With PBEsol, we obtain for ZrTaCoSi2 in I-4m2 (-1% biaxial strain in the (001) plane) a net moment of 0.32 μB per atom.
Calculations on monoclinic tungsten hafnium oxide (WHfO4) in No. 13 with r2SCAN (remark: doubtful: the average over energy may be far from the value at the Fermi level itself, and can even change the other way) yield a density of states within about 0.4 eV of the Fermi level of 0.143 states/eV per atom.